Computed values

Task: estimate the LDA against the same structure result for SrTa2O6 (P4/mmm) (compare: structure).
Answer: ΔE (LDA) relative to the lower-lying structure reported for this attempt 22 meV/atom